Simulation summary

rev-vdW-DF2 gives Al(CH₃)₃* ⟶ Al(CH₃)₂* + CH₃* on Al/Rh-terminated RhAl(110) with a CH₂CHCH₂ areal density of 3.0 per nm² (supercell area of 1.01 nm²) (remark: this method missed its lab check on clean surfaces' barriers; the barrier may be too high, as the path starts above the reactants' lowest state; the saddle has no imaginary mode on a rigid slab; the layer rearranges into a higher form than its reference, and a lower one may exist) an activation energy (Ea) relative to the adsorbed reactant state of 0.85 eV, a reverse activation barrier from the separately adsorbed products of 1.32 eV and an Ea,app (from the gas-phase reactant) of -0.32 eV.

DD-PBE0 on HSE06 geometries predicts that a nearest-neighbor V_Mg–Ti_Mg pair in magnesia (space group Fm-3m) (charge +1, spin 1/2, about Cs symmetry, nucleus: Ti with 6 O at 1.87 to 2.11 Å, part of the defect, 4.57 Å from the atom with the most spin) (remark: not checked against measurements; HSE06, which gave the structure, may spread the hole too far) has a quadrupole coupling constant eQV_zz/h for titanium-47 of -15.4 MHz.

r²SCAN on r²SCAN+rVV10 geometries gives a surface F atom (bonded to Ta of the adsorbate; 0.9 Å above the adsorbate-free surface's top heavy atom) beside reacted Ta(NMe2)5 (split into C8H24FN4Ta (with F from the slab, with no bond to the surface) and C2H6N (on Si)) on Si(100)-(2×1), with one F on each dimer atom (coverage 0.85 per nm²) (remark: other products may be lower) an initial-state Bader charge of F (no core hole) of -0.72 e and a final-state partial charge on F from Bader analysis, including the charge of the core hole of 0.00 e.

ωB97X-D3(BJ) predicts that gaseous Y(NH2)(NMe2)2⁻ (doublet, anion of: amidobis(dimethylamido)yttrium) has a zero point energy (ZPE) of 5.000 eV.

HSE06 on r²SCAN geometries gives an O atom (bonded to 2 In and 1 Ga at 1.81 to 2.23 Å) in amorphous In-Ga-Zn oxide (In:Ga:Zn = 1:4:1) (defect-free, quenched sample 3) (remark: such values missed their lab check; a learned potential made the glass) a nuclear quadrupole coupling constant C_Q of ¹⁷O of 5.70 MHz.

LAK on r²SCAN geometries predicts that bulk BAs (F-43m) in which Zn substitutes for 3.12% of the B (N_Zn = 1.1×10²¹ cm⁻³) (periodic neutral impurities, r2SCAN lattice of the undoped host, spin-orbit coupling neglected) (remark: the same calculation in HSE06 missed its lab check) has a Drude effective mass for an equal density of holes in the rigid bands of the undoped host of 0.357 mₑ and an unscreened plasmon energy of the undoped host at matched hole density in the rigid-band approximation (RBA) of 2.10 eV.

optB86b-vdW predicts that a bilayer of MoSiGeN4 (N-Ge-N-Mo-N-Si-N from the bottom) on WSi2N4 in AbBcBbA CaAbAaC stacking (sites labeled bottom to top, uppercase for anions and lowercase for cations, strained to the same lattice parameter) (remark: not checked against measurements) has an energy difference from the AbBcBbA BcCaCcB stacking of 4.88 meV per unit cell, a vertical distance between the nearest atomic planes of adjacent layers of 2.948 angstrom, an electrostatic potential jump from the vacuum below to the vacuum above of 470.0 mV, an interlayer shear mode frequency in the rigid-layer approximation of 14.9 cm^-1 and a LB mode frequency (rigid-layer approximation) of 28.6 cm^-1.

r²SCAN on HSE06 geometries gives Br on O's site in β-Ga2O3 (space group C2/m) (charge +2, spin 1/2, on the O site with 3 Ga at a mean 1.91 Å, about C1 symmetry, nucleus: O with 3 Ga at 1.85 to 1.92 Å, 2.82 Å from the atom with the most spin) (remark: this charge is never the stable one) an oxygen-17 quadrupole coupling constant (QCC) of 6.59 MHz and a spin density integrated over the atom's Voronoi cell of 0.036 electrons.

HSE06 on r²SCAN geometries predicts that GaN (hexagonal, P63mc) with 2.78% In occupancy on the Ga site (1.2×10²¹ cm⁻³) (periodic neutral impurities, r2SCAN lattice of the undoped host, spin-orbit coupling neglected) (remark: this method missed its lab check) has a calculated change in the gap between the host-like VBM and CBM on doping of -0.054 eV.

HSE06 on r²SCAN geometries gives an In atom (bonded to 5 O; to 6 O without the defect; 2.50 Å from the defect) at an O vacancy with two H 2.2 and 4.7 Å away (charge +2; as one H on metal and a hydroxyl; the missing O was bonded to 2 In, 1 Ga and 1 Zn; the metals nearest to the vacant site are Zn at 2.0 Å, Ga at 2.1 Å, In at 2.5 Å, In at 2.9 Å and Ga at 3.2 Å) in non-crystalline In–Ga–Zn oxide with [In]:[Ga]:[Zn] = 1:2:1 (remark: such values missed their lab check, which had only other elements; a learned potential made the glass) a QCC C_Q for In-115 of -451 MHz.

ωB97X-D3(BJ) predicts that the oxidative addition of H₂O to Rh(hfac)(CO)₂ in the gas phase, giving RhH(hfac)(OH)(CO)₂ (hfac: hexafluoroacetylacetonate) has an entropy of reaction at 298 K and 1 bar of -143.8 J/(mol K) and a ΔZPE_rxn of 3.7 kJ mol⁻¹.

GGA-PBEsol gives the band of the bend of OH bonded to Si (the lower in wavenumber of 2 such; 3 modes per cell) at the reacting site after the step In-O-H* + HfCl4 → In-O-HfCl3* + HCl (earlier: InMe3 binds at O-H and loses Me as CH4, then H2O replaces the grafted group's Me with OH, releasing CH4 (twice)) on low-cristobalite SiO₂(101) (single-silanol coverage: 4.9 nm⁻²) (1.6 nm² surface cell) (remark: not checked against measurements; another conformer than in r2SCAN+rVV10; the product may have lower forms) a surface-normal component of the infrared intensity per cell of 250 km/mol.